| Crystal | System | Theory | Remark | Result |
|---|---|---|---|---|
| a-InGaZnO₄ model prepared by cooling at 270 K/ps | nearest metal to an H on metal at an O vacancy holding two H (charge 0) | LAK on r²SCAN geometries | such values missed their lab check; a learned potential made the glass; some sites include a lasting rearrangement of the glass | largest absolute ⁷¹Ga NQCC (C_Q) across 8 sites where that atom is Ga 40.2 MHz; 1σ variability of the ⁷¹Ga QCC magnitude (C_Q) among 8 Ga sites 11.6 MHz |
| o-ZrO₂ (Pca2₁, polar) | (111) film, equibiaxial strain -3% (tensile positive) | r²SCAN+rVV10 | - | average AIM (Bader) charge of Zr 2.68 e; average AIM (Bader) charge of O -1.34 e |
| surface reaction H₂(ad) → 2 H(ad) on Mo(110) with coadsorbed C₆H₆ (2.3 nm⁻²) | lateral cell area: 1.75 nm² | optB88-vdW//rev-vdW-DF2 | not checked against measurements | ΔE of reaction with adsorbates at infinite separation -0.92 eV |
| reaction CCCHO* + O* → CCCO* + OH* on the Rh(211) surface | - | r²SCAN+rVV10//rev-vdW-DF2 | not checked against measurements; the slab's lower magnetic state isn't used | ΔE of reaction with adsorbates at infinite separation -0.58 eV |
| amorphous mixed oxide of indium, gallium and zinc in the atomic proportions 5:1:6 | O atom (bonded to 1 In, 1 Ga and 2 Zn at 1.86 to 2.24 Å), sample 3, generated by quenching, no defect introduced | LAK on r²SCAN geometries | such values missed their lab check; a learned potential made the glass | NQCC C_Q for ¹⁷O -3.86 MHz |
| gaseous RhMe3⁻ | doublet, anion of: trimethylrhodium | ωB97X-D3(BJ) | - | zero point energy (ZPE) 2.816 eV |
| antipolar orthorhombic (Pbca) ZrO2 with Ge on 6.25% of the cation sites | clamped to the polar phase's (111) plane at +3% biaxial strain, in its own lowest orientation, one quasi-random Zr30Ge2O64 cell | r²SCAN+rVV10 | - | effective coordination number of Ge 4.8; mean bond length at Ge sites 1.881 Å; effective coordination number of Zr 6.6; mean bond length at Zr sites 2.161 Å; effective coordination number of O 3.2; mean bond length at O sites 2.135 Å |
| bare α-Al2O3(0001) | C atom (bonded to 2 H, N and C; one of 4 alike) of intact adsorbed Hf(NEtMe)4, coverage 0.73 per nm² | PBEsol ΔSCF on r²SCAN+rVV10 geometries | its lab check passed, but had no case like this | C 1s XPS peak position on a binding-energy scale zeroed at the adsorbate-free surface's vacuum level and calibrated with one measured line 290.52 eV |